CdSnBi2 (space group No. 122) by r2SCAN meta-GGA => modulus of elasticity in shear 14 GPa, Young's modulus of elasticity 38 GPa
alpha-Ga4GeO8 by r2SCAN, without spin-orbit coupling, over all directions => conduction-band effective mass 0.29 m₀
Mg2InSbN4 (space group Pmn21) by r2SCANh => calculated E_g^dir 2.22 eV, crystal density 5.13 g cm⁻³, E_compound − E_competing phases 17 meV atom⁻¹
Cu4Hg8Ga3IrS16 (space group No. 82) by r2SCAN meta-GGA => bulk modulus B_0 69 GPa